Simulation summary

When LuCu2O4 (I41/a) is calculated with r2SCAN, the hole eff. mass (ab plane) is 6.2 m₀ and the hole effective mass along the c axis is 3.3 m₀.
We ran r2SCAN+rVV10 on (N2H6)Br2·2H2O (P2_1/c, No. 14) and found that its effective mass of holes in the b direction is 6.2 m₀, its hole mass 6° off the c-axis is 11 m₀ and its effective mass of holes at 6° to the bc-plane normal is 18 m₀.
When RuBi4Br2 (C2/m) is calculated with r2SCAN+rVV10, the effective mass of holes in the b direction is 1.1 m₀.
We ran r2SCAN on Rb3As5O9 (P31m, No. 157) and found that its hole eff. mass (ab plane) is 3.9 m₀ and its hole effective mass along the c axis is 25 m₀.
When NiMg4O5 (C2/m, No. 12) is calculated with r2SCAN+U, the effective mass of holes in the b direction is 1.4 m₀, the mh at 10° to the (001) plane normal is 2.5 m₀ and the effective mass of holes at 10° to the a-axis is 4.2 m₀.
We ran r2SCAN+rVV10 on Ac2PmRb3Se6 (C2/m, No. 12) and found that its effective mass of holes in the b direction is 0.87 m₀, its m*h,a is 0.87 m₀ and its out-of-plane hole effective mass (⊥ ab) is 3.2 m₀.
When TiMnS4 (P2/m, No. 10) is calculated with r2SCAN+rVV10, the effective mass of holes at 3° to the a-axis is 0.17 m₀, the effective mass of holes in the b direction is 0.31 m₀ and the mh at 3° to the (001) plane normal is 5.1 m₀.
When Li2Ge3Br8 (C2/m, No. 12) is calculated with r2SCAN+rVV10, the effective mass of holes at 8° to the bc-plane normal is 0.76 m₀, the hole mass 8° off the c-axis is 1.5 m₀ and the effective mass of holes in the b direction is 2.5 m₀.
When AcNpO5 (Immm) is calculated with r2SCAN, the hole effective mass along the c axis is 0.77 m₀, the m*h,a is 2.0 m₀ and the effective mass of holes in the b direction is 7.2 m₀.
We ran r2SCAN+U on InNiTeO6 (P4_2nm, No. 102) and found that its hole eff. mass (ab plane) is 1.9 m₀ and its hole effective mass along the c axis is 2.3 m₀.
We ran r2SCAN on AlGeF5 (Immm, No. 71) and found that its m*h,a is 1.2 m₀ and its effective mass of holes in the b direction is 20 m₀.
We ran r2SCAN+U+rVV10 on MoLiNaBr6 (P-31c, No. 163) and found that its hole eff. mass (ab plane) is 2.4 m₀ and its hole effective mass along the c axis is 1.2 m₀.
When PuInNiO6 (P-31c, No. 163) is calculated with r2SCAN+U, the hole eff. mass (ab plane) is 10 m₀ and the hole effective mass along the c axis is 26 m₀.
We ran r2SCAN+rVV10 on WPb3O6 (P2_1/c, No. 14) and found that its hole effective mass at 9° from [10−1] is 1.2 m₀, its hole effective mass at 5° from [101] is 2.5 m₀ and its effective mass of holes in the b direction is 2.5 m₀.
When InLiNa2F6 (P2_1/c, No. 14) is calculated with r2SCAN, the mh at 7° to the (001) plane normal is 11 m₀, the effective mass of holes in the b direction is 26 m₀ and the effective mass of holes at 7° to the a-axis is 43 m₀.
When Ba3CrN4 (Pbca) is calculated with r2SCAN, the effective mass of holes in the b direction is 7.3 m₀, the hole effective mass along the c axis is 12 m₀ and the m*h,a is 21 m₀.
When CdYRbCl6 (P-31c, No. 163) is calculated with r2SCAN+rVV10, the hole eff. mass (ab plane) is 10 m₀ and the hole effective mass along the c axis is 39 m₀.
When NbAcO4 (I4_1/a, No. 88) is calculated with r2SCAN, the hole eff. mass (ab plane) is 2.6 m₀ and the hole effective mass along the c axis is 8.5 m₀.
We ran r2SCAN+rVV10 on C28H24N8O10Zn (P-1, No. 2) and found that its hole effective mass at 2° from [11−1] is 8.8 m₀ and its hole effective mass at 6° from [1−1−1] is 28 m₀.
When ordered InTe0.5S2.5 (P1, No. 1) is calculated with r2SCAN+rVV10, the mh at 46° to the (001) plane normal is 1.7 m₀, the mh at 45° to the (001) plane normal is 3.4 m₀ and the effective hole mass at 35 degrees from the direction perpendicular to the a–c plane is 7.0 m₀.
We ran r2SCAN+rVV10 on C7H14N2O4 (P-1) and found that its hole mass 19° off the c-axis is 14 m₀ and its effective mass of holes at 4° to the a-axis is 39 m₀.
When Pu2YRb3Se6 (C2/m, No. 12) is calculated with r2SCAN+rVV10, the effective mass of holes in the b direction is 40 m₀.
We ran r2SCAN on Zn2Na2KF7 (I4/mmm, No. 139) and found that its hole eff. mass (ab plane) is 1.5 m₀.
We ran r2SCAN+U on FeMg2Na3O6 (C2/m, No. 12) and found that its m*h,a is 2.3 m₀, its effective mass of holes in the b direction is 2.3 m₀ and its out-of-plane hole effective mass (⊥ ab) is 9.9 m₀.